| Formula | Case | Functional | Remark | Surface stress along the cell's 5.25 Å edge (positive if tensile) [N/m] | Surface stress perpendicular to the cell's 5.25 Å edge (positive if tensile) [N/m] | Magnitude of the shear surface stress along the cell's 5.25 Å edge [N/m] |
|---|---|---|---|---|---|---|
| a free-standing (110) film of 8 cation layers cut from monoclinic (P21/c) HfO2 | with 3 × (O replaced by NH) on each face per 38 Å² cell | r2SCAN+rVV10 | not checked against measurements | -2.25 | 1.19 | 0.14 |